r2SCAN+D3(BJ) predicts that TiMoS₄ (R3m, rhombohedral) has a lowest optical phonon at the zone centre (negative if imaginary) of 33.53 cm⁻¹.

DFT-HSE06 gives Sc₂GeSb (R3̄m, rhombohedral) (on the lattice of Sc2SnSb) a density of states within about 0.2 eV of the Fermi level of 0.444 states/eV per atom and a mean Fermi velocity of 5.932 10⁵ m/s.

rev-vdW-DF2 gives α-nitrogen (N) a volume of 21.4 Å³ per atom.

DFT-r2SCAN gives CsLiTeO4 (F-43m) a volume of 22.0 Å³ per atom.

SevenNet-0 (machine-learned potential) predicts that Mg₂ZrCu₄Ge (P4/mmm, tetragonal) has a formation energy of -0.08 eV per atom.

DFT-r2SCAN predicts that CdTe (R3m, rhombohedral) has a formation energy of -0.56 eV per atom. Experiment gives CdTe (F-43m) a formation enthalpy of -0.52188 eV/atom (298.15 K, calorimetry).

DFT-PBEsol gives RuNi₇ (Fm3̄m, cubic) a bulk modulus of 239 GPa.

DFT-HSE06 gives YNi₂B₂C (I4/mmm, tetragonal) (+1.2% biaxial strain in the (100) plane) a density of states within about 0.2 eV of the Fermi level of 0.413 states/eV per atom.